Calculated properties

## ordered AlSb<sub>0.125</sub>As<sub>0.875</sub> (F-43m), selenium replacing arsenic, ordered-alloy host, defect on the 24g position with 4 Al neighbours (mean distance 2.47 Å), pure elements as chemical-potential references, Δμ = 0
rev-vdW-DF2 with HSE06 band edges results
remark: not checked against measurements
formation energy with Fermi level in mid gap: -0.34 eV
most stable charge with Fermi level in mid gap: 1 e